DFT results

| crystal | symmetry | functional | result |
|---|---|---|---|
| In1 N1 S2 Th1 | P4/nmm, no. 129 | r2SCAN + SOC | SOC-induced valence-band spin splitting 0.00 meV; VB spin-splitting coefficient α 0.00 eV Å; CB spin splitting 0.00 meV; coefficient α of the linear-in-k spin splitting in the conduction band 0.00 eV Å |
| Ca1 Ga1 Zn2 | Amm2, no. 38 | r²SCAN | main component Vzz of the EFG tensor at Ga -2.66 ×10²¹ V/m²; EFG asymmetry parameter η at the Ga site 0.26; magnitude of CQ(Ga) 11.0 MHz; highest ν_NQR(Ga) 5.55 MHz |
| B2 C2 Ra1 | I4/mcm, no. 140 | r²SCAN | mh* (ab plane) 0.37 m0; c-axis hole effective mass 0.73 m0 |
| monocalcium phosphate (CaH4P2O8) | P-1, no. 2 | r²SCAN | electron effective mass along an axis tilted 13 degrees from [111] 0.52 m0; effective mass of electrons at an angle of 4° to the crystallographic a axis 0.56 m0; electron effective mass along an axis tilted 10 degrees from [01−1] 0.58 m0 |
| Ca1 K1 Na1 Sn1 | F-43m, no. 216 | r²SCAN | electron effective mass 0.33 m0 |
| At2 Ba3 P1 | C2/m, no. 12 | r2SCAN+rVV10 | shortest Ba–P bond length 3.18 Å; shortest Ba–At bond length 3.51 Å |
| Ir1 Na3 O6 Sc2 | C2/m, no. 12 | HSE06 | theoretical bandgap energy 4.16 eV |
| BaSi3 | P63/mmc | r²SCAN | interband ε2 at 3 eV 15; interband ε2 at 5 eV 11 |
| As3 C1 S3 Y8 | R-3m, no. 166 | r²SCAN | interband ε2 at 3 eV 5.5; interband ε2 at 5 eV 7.2 |
| Ac1 Cs3 O8 V2 | P-3m1, no. 164 | r²SCAN | electron effective mass 1.50 m0 |
| RbCeBe2Cl8 | R-3 | HSE06 | highest Ce on-site moment magnitude within atom-centered spheres 0.98 μ_B |
| MgZn2-type TmRe2 | - | r²SCAN | interband ε2 at 0.5 eV 67; interband ε2 at 0.75 eV 64; interband ε2 at 1 eV 48; interband ε2 at 1.25 eV 46; interband ε2 at 1.5 eV 42; interband ε2 at 2 eV 29 |